MgCd₂Te₂S(312) slab (Imm2, No. 44) | r2SCAN+rVV10 | surface energy σ: 0.5 J/m^2
Sm₃SbO₇ (Cmcm, No. 63) | HSE06 (remark: 4f levels left out) | theoretical band gap: 4.6 eV